Simulation summary

We ran r2SCAN molecular dynamics on the recoil ejection of H from the surface of H-passivated Si(111) (one H per top-layer Si) (50° off-normal (outward) kick at a random open azimuth to the topmost H with 1 H-Si bond to the surface, 4.932 eV, one trajectory, 1.15 nm² cell, 0 K) and found that its force pulling the H back (at 3.13 fs) is 2.50 eV/Å, its force pulling the H back (at 8.26 fs) is 0.44 eV/Å, its force pulling the H back (at 16.69 fs) is 0.10 eV/Å, its force pulling the H back (at 27.03 fs) is 0.04 eV/Å, its force pulling the H back (at 38.65 fs) is 0.02 eV/Å and its force pulling the H back (at 50.87 fs) is 0.01 eV/Å.

We ran r2SCAN molecular dynamics on the recoil ejection of H from the surface of Ge(110), with one H on each top Ge atom (kick along the outward normal to the H atom, which has 1 H-Ge bond to the surface and is outermost, 1.36 nm² cell at 0 K, one trajectory after a recoil of 3.397 eV) and found that its force pulling the H back (at 2.21 fs) is 2.46 eV/Å, its force pulling the H back (at 4.99 fs) is 2.19 eV/Å, its force pulling the H back (at 8.91 fs) is 0.85 eV/Å and its force pulling the H back (at 14.12 fs) is 0.39 eV/Å.

We ran r2SCAN molecular dynamics on the recoil ejection of H from the surface of β-Si3N4(0001) with 6.0 Si-H and 6.0 NH per nm² (kick along the outward normal to the H atom, which has 1 H-N bond to the surface and lies 0.37 Å below the highest atom, 1.50 nm² cell at 0 K, one trajectory after a recoil of 5.23 eV) and found that its force pulling the H back (at 1.84 fs) is 5.32 eV/Å, its force pulling the H back (at 4.6 fs) is 2.78 eV/Å, its force pulling the H back (at 10.62 fs) is 0.14 eV/Å, its force pulling the H back (at 18.39 fs) is 0.01 eV/Å, its force pulling the H back (at 26.32 fs) is 0.03 eV/Å and its force pulling the H back (at 34.43 fs) is 0.02 eV/Å.